Computed values

compound & system & theory & remark & q(E_F = E_VBM), a-InGa3Zn2O8 [e] & stable charge state with the Fermi level at the conduction band minimum of a-InGa3Zn2O8 [e] \\
\hline
O vacancy with 2 N in place of 2 O beside it near the interface of amorphous Al2O3 on amorphous InGa3Zn2O8 & in the amorphous Al2O3, 0.7 Å away from interface 1 & HISS & one site in one model; shallow levels aren't counted; includes a wider rearrangement of the stack & 4 & 0.00 \\
O vacancy with 2 N in place of 2 O beside it near the interface of amorphous HfO2 on amorphous InGa3Zn2O8 & in the amorphous InGa3Zn2O8, 0.7 Å away from interface 1 & TASK & one site in one model; shallow levels aren't counted; the defect moves or rebonds away from this site; includes a wider rearrangement of the stack & 4 & 0.00 \\